Calculated properties

Compound & Symmetry & System & Method & Remark & Result \\
\hline
SrB4S7 & Pmn2_1, #31 & substitutional La impurity at the Sr site (La_Sr), 1 in 4 & PBE & doubtful: it includes the strain energy of another functional's geometry & substitution energy 0.9 eV \\
Ge3Si2C & Cm, #8 & neutral Ge-site vacancy (V_Ge) (site 2 of 6), 36-atom cell, from the pure elements & PBEsol & - & formation energy 1.2 eV \\
CoMnCaP2 & I-4m2, #119 & neutral Co-on-Mn antisite defect (Co_Mn), 25-atom cell & PBEsol & - & mean outward shift of the defect site's first shell of neighbours 0.034 Å; largest shift of a host atom 0.035 Å \\
H2MnO2 & - & neutral O-site vacancy (V_O) in a sheet, 35-atom cell & HSE06 & not the ground state; doubtful & electron affinity 1.3 eV \\
MoNbSe4 & P-6m2, #187 & neutral Nb self-interstitial (Nb_i), 24-atom cell & r2SCAN+rVV10 & doubtful & density of states within about 0.4 eV of the Fermi level 0.311 states/eV per atom \\
VTi3O8 & Cmmm, #65 & - & PBEsol & - & lattice constant a 6.457 Å; lattice constant b 6.490 Å; lattice constant c 5.821 Å \\
NiPtSi2 & Pmc2_1, #26 & (010) slab, 17.3 Å film & PET-OMat-S (machine-learned potential) & - & surface energy 1.8 J/m² \\
HfSeTe & P3m1, #156 & two-dimensional crystal, 1 layer & MS2 & doubtful: it includes the strain energy of another functional's geometry & formation energy -1.1 eV per atom \\
ordered AlP0.5As0.5 & R3m, #160 & (11-20) slab, 7.9 Å film & HSE06 & - & ionization potential 6.0 eV \\
ordered Sn0.5Ge0.5O2 & P-42_1m, #113 & substitutional Bi impurity at the Sn site (Bi_Sn), 1 in 4 & SevenNet-l3i5+D3(BJ) (machine-learned potential) & - & substitution energy 2.8 eV \\
WHfCN & P3m1, #156 & - & SevenNet-0 (machine-learned potential) & - & elastic constant C44 68.61 GPa \\
vacancy-ordered double perovskite rubidium hexabromostannate & Fm-3m, #225 & (111) slab, 18.4 Å film & PBEsol & - & surface energy 0.1 J/m² \\